Simulation summary

r²SCAN+rVV10 gives amorphous Se42As39S19 (remark: a learned potential made the glass; this method failed its lab check; its conductivities tend to be low) a Allen-Feldman thermal conductivity (600 K) of 0.149 W/(m K).